Task: estimate the DFT (r2SCAN) result for KGd₂CuS₄ (space group No. 63).
Answer: highest phonon frequency ω_max 328 cm^-1, highest long-wavelength LO phonon frequency ω_LO 327 cm^-1, average phonon frequency ⟨ω⟩ 171 cm^-1, θ_D (from mean phonon frequency) 328 K, largest gap in the phonon spectrum 29 cm^-1 and ZPE 31.8 meV/atom

Q: What does r2SCAN+rVV10 and r2SCAN give for MgCdTeSe (space group No. 160)?
A: The k²_max (thickness-shear mode) is 1.9 %, the thin-film piezo coefficient e31f (max.) is 0.20 C/m² and the highest piezoelectric harvester figure of merit is 0.52 GPa.